Simulation summary

We ran N12 on a Rh<sub>Sr</sub> center in cubic strontium titanate [Pm-3m, cubic] (1 out of 8) (remark: doubtful: the cell's symmetry or starting geometry may have kept it from a lower structure) and found that its total magnetic moment per cell is 3 Bohr magnetons and its maximum atom-resolved spin moment is 2.228 Bohr magnetons. We ran HSE06 on a neutral Pd<sub>Al</sub> center (12-fold site) in hexagonal CaPd<sub>4</sub>Al<sub>6</sub> [P-6m2, hexagonal] (33-atom supercell, elemental reference states) (remark: doubtful: it includes the strain energy of another functional's geometry) and found that its formation energy E<sub>f</sub> is 0.31 eV.